monoclinic RbCuFe(PO<sub>4</sub>)<sub>2</sub> in P2<sub>1</sub>/c was studied in r2SCAN+U, where its minimum phosphorus–oxygen bond distance d<sub>min</sub> equals 1.51 Å, its minimum copper–oxygen bond distance d<sub>min</sub> equals 1.92 Å, its minimum iron–oxygen bond distance d<sub>min</sub> equals 1.95 Å and its minimum rubidium–oxygen bond distance d<sub>min</sub> equals 2.89 Å.

trigonal HfTaMoO<sub>6</sub> in P-31c was studied in r2SCAN+U, where its hull distance equals 101 meV per atom, its ρ equals 8.43 g/cm³ and its formation energy with SOC equals -3.012 eV per atom.

Within DFT (r2SCAN), orthorhombic MgNiSn<sub>2</sub> in Cmmm is found to have an enthalpy of formation of -0.12 eV per atom.

Within DFT (r2SCAN), tetragonal AgAu<sub>15</sub>In<sub>4</sub> in P4/mmm is found to have a product of resistivity and electron mean free path along the least favourable axis of 11.8 ×10⁻¹⁶ Ω m².